DFT results

PET-OMAD-S (machine-learned potential) run on GeSi7 (space group No. 8) finished: lowest optical-branch frequency at the BZ center (negative for an imaginary mode) = 86.27 cm⁻¹
PET-OMat-S+D3(BJ) (machine-learned potential) run on TiNiGe (space group No. 62), -1.5% biaxial strain in the (001) plane finished: lowest optical-branch frequency at the BZ center (negative for an imaginary mode) = 101.6 cm⁻¹
rMS-RPBEl run on ScGe2NbO8 (space group No. 82) finished: enthalpy of formation = -2.2 eV/atom
PBEsol run on Ti4NbCu3 (space group No. 123) (remark: doubtful) finished: electronic density of states near the Fermi level (within about 0.2 eV) = 1.148 states/eV per atom
PBEsol+DMFT run on TaWMo4 (space group No. 65), -3% biaxial strain in the (010) plane finished: maximum PM-phase persistent d-shell moment = 0.021 Bohr magnetons, largest unscreened (instantaneous) d-shell local moment = 1.728 Bohr magnetons, effective mass enhancement = 1.060
r2SCAN+rVV10 run on TiS2 (space group No. 205) finished: calculated bandgap = 0.0 eV; vs experimental value: TiS2 (P-3m1): band gap = 0.2 eV (approximate, degenerate semiconductor)
MACE-MPA-0 (machine-learned potential) run on MgNb2O6 (space group No. 12) finished: lowest optical-branch frequency at the BZ center (negative for an imaginary mode) = -97.91 cm⁻¹
PET-OMat-S (machine-learned potential) run on Mn2SnTe4 (space group No. 65) (remark: not the ground state) finished: bulk modulus K = 38 GPa